* HfWSi2C4 (P3m1): SG4 volume 12.1 Å³ per atom
* Na2InScSeS3 (Pm): DFT (PBEsol) lowest optical phonon at the zone centre (negative if imaginary) 70.13 cm⁻¹
* NaLiCdTiO4 (I-4), (001) in-plane biaxial strain of +3%, no out-of-plane cell relaxation: DFT (r2SCAN) energy relative to the unstrained cell 11.44 meV/atom, mean in-plane stress, positive in tension 4.267 GPa
* RuPt4 intermetallic (R-3m): MACE-MPA-0 (machine-learned potential) (remark: without LO-TO splitting) highest zone-center phonon frequency 203 cm⁻¹
* BaV2P2 (barium vanadium phosphide) (I4/mmm): DFT (LDA) formation energy -0.92 eV per atom
* ScFeAu4 intermetallic (P4/mmm): PBEsol+SOC density of states within about 0.4 eV of the Fermi level 0.662 states/eV per atom, largest spin moment on one atom 3.077 μB, largest orbital moment on one atom, in size 0.020 μB
* InAl4GaN6 (indium aluminum gallium nitride) (Cm): optB88-vdW hole mass (harmonic mean over directions) 0.682 m_e
* MoRu2Ni intermetallic (P-6m2), under 3 GPa: r²SCAN+rVV10 density of states within about 0.2 eV of the Fermi level 1.232 states/eV per atom, mean Fermi velocity 3.286 10⁵ m/s
* CrMn2Ni (Fm-3m): WC (remark: doubtful) net magnetic moment 1.24 μB per atom
* HgBe5S3Se3 (P3m1): DFT (r2SCAN) computed band gap 1.64 eV
* TiIrGe (titanium iridium germanide) (P-6m2): v2-sregTM density of states within about 0.2 eV of the Fermi level 0.680 states/eV per atom, mean Fermi velocity 4.152 10⁵ m/s
* NbPt (Pmma): SG4 volume 15.9 Å³ per atom